DFT results

DFT-r2SCAN predicts that BaBe2(BO3)2 in Fddd has a field gradient Vzz (Ba) of 7.21 ×10²¹ V/m², a field gradient's asymmetry (Ba) of 0.65, a quadrupole coupling size (Ba) of 41.2 MHz, a highest NQR line (Ba) of 22.0 MHz, a field gradient Vzz (Be) of 0.25 ×10²¹ V/m² and a field gradient's asymmetry (Be) of 0.62.
r2SCAN+U gives V(CO3)2 in C2/c a field gradient Vzz (V) of 4.98 ×10²¹ V/m², a field gradient's asymmetry (V) of 0.16, a quadrupole coupling size (V) of 6.26 MHz, a highest NQR line (V) of 1.34 MHz, a field gradient Vzz (C) of 2.42 ×10²¹ V/m² and a field gradient's asymmetry (C) of 0.56.
r2SCAN+rVV10 gives CeGdSe4S2 in Amm2 a field gradient Vzz (Gd) of 1.59 ×10²¹ V/m², a field gradient's asymmetry (Gd) of 0.11, a quadrupole coupling size (Gd) of 48.9 MHz and a highest NQR line (Gd) of 24.5 MHz.
r2SCAN+rVV10 predicts that RbHg2I in Cmcm has a field gradient Vzz (Rb) of 2.96 ×10²¹ V/m², a field gradient's asymmetry (Rb) of 0.00, a quadrupole coupling size (Rb) of 9.54 MHz, a highest NQR line (Rb) of 4.77 MHz, a field gradient Vzz (I) of 0.56 ×10²¹ V/m² and a field gradient's asymmetry (I) of 0.59.
DFT-r2SCAN gives the Y-Sc-Ni compound Y2Sc3Ni2 in C2/m a field gradient Vzz (Y) of -5.36 ×10²¹ V/m², a field gradient's asymmetry (Y) of 0.08, a field gradient Vzz (Ni) of 4.86 ×10²¹ V/m², a field gradient's asymmetry (Ni) of 0.80, a quadrupole coupling size (Ni) of 19.0 MHz and a highest NQR line (Ni) of 10.5 MHz.
DFT-r2SCAN predicts that thallium thulium fluoride (Tl2TmF5) in Immm has a field gradient Vzz (Tl) of -0.71 ×10²¹ V/m² and a field gradient's asymmetry (Tl) of 0.70.
r2SCAN+U predicts that strontium vanadium oxide (SrVO3) in P2_1/m has a field gradient Vzz (Sr) of 5.29 ×10²¹ V/m², a field gradient's asymmetry (Sr) of 0.69, a quadrupole coupling size (Sr) of 39.0 MHz, a highest NQR line (Sr) of 6.25 MHz, a field gradient Vzz (V) of -2.54 ×10²¹ V/m² and a field gradient's asymmetry (V) of 0.70.
r2SCAN+rVV10 predicts that ordered SnTe0.75Se0.25 in P2/c has a field gradient Vzz (Se) of 1.61 ×10²¹ V/m² and a field gradient's asymmetry (Se) of 0.35.
DFT-r2SCAN gives the Ni-Rh-Ir compound NiRh2Ir3 in C2/c a field gradient Vzz (Ni) of 1.02 ×10²¹ V/m², a field gradient's asymmetry (Ni) of 0.29, a quadrupole coupling size (Ni) of 4.00 MHz, a highest NQR line (Ni) of 2.03 MHz, a field gradient Vzz (Rh) of 1.10 ×10²¹ V/m² and a field gradient's asymmetry (Rh) of 0.34.
DFT-r2SCAN gives Zr2RhPd5 in Pbam a field gradient Vzz (Rh) of -8.99 ×10²¹ V/m² and a field gradient's asymmetry (Rh) of 0.10.
DFT-r2SCAN gives platinum indium germanide (Pt2InGe) in Pbcm a field gradient Vzz (In) of -8.44 ×10²¹ V/m², a field gradient's asymmetry (In) of 0.79, a quadrupole coupling size (In) of 158 MHz, a highest NQR line (In) of 24.9 MHz, a field gradient Vzz (Ge) of -6.18 ×10²¹ V/m² and a field gradient's asymmetry (Ge) of 0.72.
DFT-r2SCAN gives KPaO2Se in P4mm a field gradient Vzz (K) of 2.43 ×10²¹ V/m², a field gradient's asymmetry (K) of 0.00, a quadrupole coupling size (K) of 3.54 MHz, a highest NQR line (K) of 1.77 MHz, a field gradient Vzz (Pa) of 55.2 ×10²¹ V/m² and a field gradient's asymmetry (Pa) of 0.00.
r2SCAN+rVV10 predicts that ordered Cs0.2K0.8Br in Immm has a field gradient Vzz (Cs) of 5.38 ×10²¹ V/m², a field gradient's asymmetry (Cs) of 0.60, a quadrupole coupling size (Cs) of 0.446 MHz and a highest NQR line (Cs) of 0.092 MHz.
DFT-r2SCAN gives the Sc-Pd-Au-In compound Sc3PdAu2In3 in P-62m a field gradient Vzz (Sc) of -0.90 ×10²¹ V/m², a field gradient's asymmetry (Sc) of 0.75, a quadrupole coupling size (Sc) of 4.80 MHz, a highest NQR line (Sc) of 0.966 MHz, a field gradient Vzz (Pd) of 7.52 ×10²¹ V/m² and a field gradient's asymmetry (Pd) of 0.00.
DFT-r2SCAN gives the Nb-Ni-Cu compound NbNi15Cu4 in P4/mmm a field gradient Vzz (Nb) of -0.32 ×10²¹ V/m², a field gradient's asymmetry (Nb) of 0.00, a quadrupole coupling size (Nb) of 2.44 MHz and a highest NQR line (Nb) of 0.406 MHz.
r2SCAN+rVV10 gives SbCNS3F6 in P-1 a field gradient Vzz (Sb) of 2.94 ×10²¹ V/m², a field gradient's asymmetry (Sb) of 0.74, a quadrupole coupling size (Sb) of 38.7 MHz, a highest NQR line (Sb) of 10.7 MHz, a field gradient Vzz (C) of -1.68 ×10²¹ V/m² and a field gradient's asymmetry (C) of 0.05.
r2SCAN+rVV10 predicts that SrB2Cl8 in C2/c has a field gradient Vzz (Sr) of 1.59 ×10²¹ V/m², a field gradient's asymmetry (Sr) of 0.42, a quadrupole coupling size (Sr) of 11.7 MHz, a highest NQR line (Sr) of 1.93 MHz, a field gradient Vzz (B) of -0.72 ×10²¹ V/m² and a field gradient's asymmetry (B) of 0.67.
DFT-r2SCAN predicts that AgSbSO2F6 in P2_1/c has a field gradient Vzz (S) of -16.6 ×10²¹ V/m², a field gradient's asymmetry (S) of 0.65, a quadrupole coupling size (S) of 27.9 MHz and a highest NQR line (S) of 14.9 MHz.
r2SCAN+U gives Ruddlesden–Popper SrLa2Fe2O7 in I4/mmm a field gradient Vzz (Sr) of 2.55 ×10²¹ V/m², a field gradient's asymmetry (Sr) of 0.00, a quadrupole coupling size (Sr) of 18.8 MHz, a highest NQR line (Sr) of 3.13 MHz, a field gradient Vzz (La) of -16.2 ×10²¹ V/m² and a field gradient's asymmetry (La) of 0.00.
r2SCAN+rVV10 gives Y3TeBr7 in Cm a field gradient Vzz (Te) of 2.10 ×10²¹ V/m² and a field gradient's asymmetry (Te) of 0.43.
r2SCAN+rVV10 predicts that rubidium barium neptunium sulfide (RbBaNpS4) in I4mm has a field gradient Vzz (Rb) of -0.91 ×10²¹ V/m², a field gradient's asymmetry (Rb) of 0.07, a quadrupole coupling size (Rb) of 2.95 MHz, a highest NQR line (Rb) of 1.48 MHz, a field gradient Vzz (Ba) of -4.48 ×10²¹ V/m² and a field gradient's asymmetry (Ba) of 0.04.
r2SCAN+rVV10 gives the Sr-Mg-Ir compound Sr2MgIr in R3m a field gradient Vzz (Mg) of 2.47 ×10²¹ V/m², a field gradient's asymmetry (Mg) of 0.00, a quadrupole coupling size (Mg) of 11.9 MHz and a highest NQR line (Mg) of 3.56 MHz.
r2SCAN+rVV10 predicts that C6H6N4O3Pb in P2_1/c has a field gradient Vzz (Pb) of 7.59 ×10²¹ V/m² and a field gradient's asymmetry (Pb) of 0.60.
r2SCAN+rVV10 gives sodium cerium yttrium selenide (Na3Ce2YSe6) in C2/m a field gradient Vzz (Y) of 0.70 ×10²¹ V/m² and a field gradient's asymmetry (Y) of 0.42.
DFT-r2SCAN predicts that nickel aluminum germanide (Ni4AlGe3) in Cm has a field gradient Vzz (Al) of -3.96 ×10²¹ V/m², a field gradient's asymmetry (Al) of 0.34, a quadrupole coupling size (Al) of 14.0 MHz and a highest NQR line (Al) of 4.12 MHz.
DFT-r2SCAN predicts that lanthanum magnesium ruthenium carbide (La2MgRuC) in P4/mmm has a field gradient Vzz (C) of -3.82 ×10²¹ V/m² and a field gradient's asymmetry (C) of 0.00.
DFT-r2SCAN gives lanthanum magnesium nickel silicide (LaMgNiSi2) in I-4m2 a field gradient Vzz (La) of 4.27 ×10²¹ V/m², a field gradient's asymmetry (La) of 0.00, a quadrupole coupling size (La) of 21.3 MHz, a highest NQR line (La) of 4.55 MHz, a field gradient Vzz (Mg) of -0.46 ×10²¹ V/m² and a field gradient's asymmetry (Mg) of 0.00.
DFT-r2SCAN gives V2Rh6Ir in C2/m a field gradient Vzz (V) of -0.54 ×10²¹ V/m², a field gradient's asymmetry (V) of 0.82, a quadrupole coupling size (V) of 0.682 MHz and a highest NQR line (V) of 0.135 MHz.
r2SCAN+rVV10 gives potassium silver bromide (K4AgBr5) in I4 a field gradient Vzz (K) of -0.76 ×10²¹ V/m², a field gradient's asymmetry (K) of 0.98, a quadrupole coupling size (K) of 1.11 MHz, a highest NQR line (K) of 0.640 MHz, a field gradient Vzz (Ag) of 1.94 ×10²¹ V/m² and a field gradient's asymmetry (Ag) of 0.00.
DFT-r2SCAN predicts that barium platinum zinc silicide (Ba2Pt6ZnSi) in R-3m has a field gradient Vzz (Ba) of -7.24 ×10²¹ V/m², a field gradient's asymmetry (Ba) of 0.00, a quadrupole coupling size (Ba) of 41.3 MHz, a highest NQR line (Ba) of 20.7 MHz, a field gradient Vzz (Zn) of -10.2 ×10²¹ V/m² and a field gradient's asymmetry (Zn) of 0.00.
r2SCAN+rVV10 predicts that C12H16NiS8 in P1 has a field gradient Vzz (Ni) of -10.3 ×10²¹ V/m², a field gradient's asymmetry (Ni) of 0.70, a quadrupole coupling size (Ni) of 40.2 MHz and a highest NQR line (Ni) of 21.7 MHz.
r2SCAN+rVV10 predicts that strontium calcium copper selenide (SrCaCuSe3) in Cmcm has a field gradient Vzz (Sr) of -2.87 ×10²¹ V/m², a field gradient's asymmetry (Sr) of 0.12, a quadrupole coupling size (Sr) of 21.2 MHz, a highest NQR line (Sr) of 3.52 MHz, a field gradient Vzz (Ca) of -0.43 ×10²¹ V/m² and a field gradient's asymmetry (Ca) of 0.59.